DFT results

r2SCAN predicts that intermetallic Nb$_3$V$_4$Sn$_2$ (space group P$\bar{3}$m1) has an E$_{form}$ of -0.08 eV atom⁻¹. r2SCAN+SOC predicts that K2NbCl6 (space group P-3m1) has an E$_{form}$ of -1.86 eV atom⁻¹. Experimentally, K2NbCl6 (Fm-3m) has a formation enthalpy of -1594 kJ/mol. HSE06 gives intermetallic Y$_5$Ga$_4$ (space group C2/m) an E$_{form}$ of -0.69 eV atom⁻¹. LDA predicts that CsSnTe$_2$S (space group P$\bar{1}$) (remark: doubtful: it relaxed to a cell whose proportions differ from the given one's by over 8%) has an E$_{form}$ of -0.61 eV atom⁻¹. WC predicts that ZnCd$_2$In$_3$P$_3$Se$_3$ (space group Cm) has an E$_{form}$ of -0.38 eV atom⁻¹. r2SCAN predicts that Ba$_5$V$_5$O$_{14}$ (barium vanadium oxide) (space group P$\bar{3}$m1) has an E$_{form}$ of -2.97 eV atom⁻¹. r2SCAN gives Ti4SiN3 (space group P63/mmc) an E$_{form}$ of -1.65 eV atom⁻¹. optB86b-vdW predicts that intermetallic Sr$_2$Ni$_5$PdSn (space group Cm) (remark: doubtful: it includes the strain energy of another functional's geometry) has an E$_{form}$ of -0.15 eV atom⁻¹. SG4 gives Sc4P2SeS (space group C2/c) (remark: doubtful: it includes the strain energy of another functional's geometry) an E$_{form}$ of -1.72 eV atom⁻¹. rev-vdW-DF2 predicts that cubic magnesium nitride (remark: doubtful: it includes the strain energy of another functional's geometry) has an E$_{form}$ of -0.76 eV atom⁻¹. In the lab, it shows a formation enthalpy of -461.8 kJ/mol (298 K). r2SCAN-L predicts that Ir$_2$Te$_3$ (iridium telluride) (space group Pbcn) (remark: doubtful: it includes the strain energy of another functional's geometry) has an E$_{form}$ of -0.23 eV atom⁻¹. mBEEF predicts that intermetallic Mg$_2$TiAu$_3$ (space group P4/mmm) (remark: doubtful: it includes the strain energy of another functional's geometry) has an E$_{form}$ of -0.68 eV atom⁻¹. r2SCAN+rVV10 gives LaMoO$_4$ (lanthanum molybdenum oxide) (space group I4$_1$/amd) an E$_{form}$ of -2.83 eV atom⁻¹. r2SCAN predicts that intermetallic Ta$_6$FeAlGa (space group P$\bar{6}$) has an E$_{form}$ of -0.17 eV atom⁻¹. LDA gives CaRhBi2 (space group P4/nmm) (remark: doubtful: it includes the strain energy of another functional's geometry) an E$_{form}$ of -0.51 eV atom⁻¹. PET-OMat-S (machine-learned potential) predicts that LaVNiP$_2$ (lanthanum vanadium nickel phosphide) (space group I$\bar{4}$m2) has an E$_{form}$ of -1.00 eV atom⁻¹.